First-principles data

formula, symmetry, case, functional, remark, formation energy [eV]
Pd-Au-Sn compound Pd9AuSn2, P4/mmm, "neutral gold-on-tin antisite defect (Au_Sn), 24-atom supercell, referenced to the pure elements", HSE06 hybrid DFT, doubtful: it includes the strain energy of another functional's geometry, 2.11
KHfO3, C2/m, "neutral O vacancy (3-fold site), 40-atom cell, from the pure elements", MACE-MPA-0 (machine-learned potential), -, 5.30
LaAuS2, Pmma, "neutral S interstitial, 32-atom cell, from the pure elements", r2SCAN meta-GGA, -, 0.60
VSnS3Te, P3m1, "neutral sulfur interstitial (S_i), 24-atom supercell, referenced to the pure elements", r2SCAN+D3(BJ), -, 1.38
zinc gallium selenide (Zn3Ga2Se6), R3, "neutral vacancy on the gallium sublattice (V_Ga) (site 2 of 2), 44-atom supercell, referenced to the pure elements", MACE-MPA-0 (machine-learned potential), -, 3.59
Ca2CoSn8, P4/mmm, "neutral Sn vacancy (site 2 of 3), 33-atom cell, from the pure elements", DFT (PBEsol), -, 0.77
Ga2NAs, Pm, "neutral As-on-N antisite (site 2 of 3), 24-atom cell, from the pure elements", r2SCAN meta-GGA, -, -0.65
La-Pt-Ni-Zn compound La3Pt2NiZn3, P-62m, "neutral vacancy on the platinum sublattice (V_Pt), 27-atom supercell, referenced to the pure elements", r2SCAN meta-GGA, -, 2.29
tantalum niobium titanium carbide (Ta3Nb2TiC6), P1, "neutral vacancy on the carbon sublattice (V_C) (site 5 of 6), 24-atom supercell, referenced to the pure elements", HSE06 hybrid DFT, doubtful: it includes the strain energy of another functional's geometry, 0.64
Zn4SSeTe2, Pmm2, "neutral vacancy on the sulfur sublattice (V_S), 32-atom supercell, referenced to the pure elements", DFT (PBEsol), -, 3.61
ruthenium nickel silicide (RuNi3Si8), Fmmm, "neutral vacancy on the nickel sublattice (V_Ni) (site 2 of 2), 24-atom supercell, referenced to the pure elements", PET-OMat-S (machine-learned potential), -, 2.20
In5As2Sb3, C2/m, "neutral antimony-on-indium antisite defect (Sb_In) (site 1 of 3), 30-atom supercell, referenced to the pure elements", DFT (PBEsol), -, 0.14
cadmium mercury zinc selenide (Cd3Hg3Zn2Se8), Cmm2, "neutral vacancy on the mercury sublattice (V_Hg) (site 1 of 2), 32-atom supercell, referenced to the pure elements", HSE06 hybrid DFT, doubtful: it includes the strain energy of another functional's geometry, 3.22
InAl4P4Sb, R3m, "neutral phosphorus-on-indium antisite defect (P_In), 40-atom supercell, referenced to the pure elements", r2SCAN meta-GGA, -, 2.29
Ir-Co-Ni compound IrCo6Ni5, Cmmm, "neutral vacancy on the cobalt sublattice (V_Co) (next to 4 Co, 1 Ir and 7 Ni), 36-atom supercell, referenced to the pure elements", N12, doubtful: it includes the strain energy of another functional's geometry, 1.87
TiPt4S4Se6, P3m1, "neutral platinum-on-selenium antisite defect (Pt_Se) (site 3 of 6), 45-atom supercell, referenced to the pure elements", r2SCAN+D3(BJ), -, 0.99
Ti-Pt-In compound Ti12PtIn3, P4/mmm, "neutral vacancy on the titanium sublattice (V_Ti) (site 4 of 5), 32-atom supercell, referenced to the pure elements", PET-OMAD-S (machine-learned potential), -, 1.52
Nb-Mo-Al compound Nb2MoAl9, C2/m, "neutral niobium-on-aluminum antisite defect (Nb_Al) (site 3 of 5), 36-atom supercell, referenced to the pure elements", r2SCAN meta-GGA, -, 1.92
potassium actinium bismuth selenide (K2AcBiSe4), P2/m, "neutral copper interstitial (Cu_i), 32-atom supercell, referenced to the pure elements", PET-OMat-S (machine-learned potential), -, 0.81
Pd3Pt5Si2Ge6, Pm, "neutral palladium-on-platinum antisite defect (Pd_Pt) (next to 5 Ge, 2 Pd, 2 Pt and 1 Si), 32-atom supercell, referenced to the pure elements", DFT (PBEsol), -, 0.05
scandium rhodium aluminum boride (Sc2Rh5AlB2), P4/mbm, "neutral vacancy on the rhodium sublattice (V_Rh) (4-fold site), 40-atom supercell, referenced to the pure elements", optB88-vdW, doubtful: it includes the strain energy of another functional's geometry, 2.34
Mn-Fe-Pd-Ni compound Mn2Fe4PdNi5, P2/m, "neutral manganese-on-nickel antisite defect (Mn_Ni) (next to 4 Fe, 4 Mn, 2 Ni and 2 Pd), 24-atom supercell, referenced to the pure elements", optPBE-vdW, doubtful: it includes the strain energy of another functional's geometry, -0.09
β-Hg, I4/mmm, "neutral mercury interstitial (Hg_i), 32-atom supercell, referenced to the pure elements", vdW-DF2, doubtful: it includes the strain energy of another functional's geometry, 3.53
Zr-Au-Al compound Zr2AuAl3, R-3m, "neutral vacancy on the aluminum sublattice (V_Al), 48-atom supercell, referenced to the pure elements", r2SCAN meta-GGA, -, 2.82
CaNi4AsP2, P4/mmm, "neutral phosphorus-on-arsenic antisite defect (P_As), 32-atom supercell, referenced to the pure elements", r2SCAN+SOC, doubtful: it includes the strain energy of another functional's geometry, -0.76
lead cadmium selenide (PbCdSe2), R3m, "neutral vacancy on the cadmium sublattice (V_Cd), 28-atom supercell, referenced to the pure elements", rVV10, doubtful, 2.60
indium selenide (In2Se5), I4/m, "neutral vacancy on the selenium sublattice (V_Se) (4-fold site), 28-atom cell, In-rich growth conditions", MACE-MPA-0+D3(BJ) (machine-learned potential), -, 0.66
Ti-Mo-Co compound TiMoCo6, P4/mmm, "neutral titanium-on-cobalt antisite defect (Ti_Co) (next to 8 Co and 4 Ti), 32-atom supercell, referenced to the pure elements", PET-OMat-S (machine-learned potential), -, 0.21
Cd8SSeTe6, Cm, "neutral vacancy on the cadmium sublattice (V_Cd) (site 2 of 8), 32-atom supercell, referenced to the pure elements", r2SCAN meta-GGA, -, 3.23
Cs2TaBr6, Fm-3m, "neutral Ta vacancy, 36-atom cell, from the pure elements", MACE-MPA-0 (machine-learned potential), -, 3.54
Hf6N2O, P-31m, "neutral vacancy on the nitrogen sublattice (V_N), 27-atom supercell, referenced to the pure elements", r2SCAN meta-GGA, doubtful, 3.47
zirconium tantalum molybdenum sulfide (ZrTa2MoS8), Pmm2, "neutral vacancy on the tantalum sublattice (V_Ta) (site 2 of 2), 24-atom supercell, referenced to the pure elements", MACE-MPA-0 (machine-learned potential), doubtful: it includes the strain energy of another functional's geometry, 5.22